Calculated properties

Formula & System & Theory & Remark & Log10 of the reaction probability per collision from the gas (300 °C, if the layer doesn't block it) \\
\hline
surface reaction IrCl(CO)$_3$_ads → Ir(CO)$_3$_ads + Cl_ads on Ir(111) with 5.8 × 10¹⁴ cm⁻² of preadsorbed NH & 1.03 nm² cell & harmonic transition-state theory on optB88-vdW//rev-vdW-DF2 & the same calculation in rev-vdW-DF2 missed its lab check on clean surfaces' barriers; the saddle has no imaginary mode on a rigid slab; may be too fast, as any rise to the separated fragments isn't counted & 0.0 \\